First-principles data

amorphous In-Ga-Zn-O (In:Ga:Zn = 4:1:1), In atom (with a share of the trapped electrons; neighbours O at 2.12 and 2.16 Å; H at 1.82 Å; nearest metal In at 2.86 Å; 1.44 Å from the defect) at an O vacancy holding one H (charge -1; as H on metal; the missing O was bonded to 3 In; nearest metals In at 1.4 Å, In at 2.2 Å, In at 2.6 Å, In at 3.6 Å and Ga at 3.8 Å) by HSE06 ΔSCF on r2SCAN geometries (remark: not checked against measurements; a learned potential made the glass; metals trap two of the electrons, and in HSE06 such forms are almost never as stable as charge +1; includes a lasting rearrangement of the glass; without the cell's charged background, about 0.2 eV higher per unit of positive charge) → core-electron binding energy shift ΔCEBE of In 3d from the In mean in the defect-free film 0.15 eV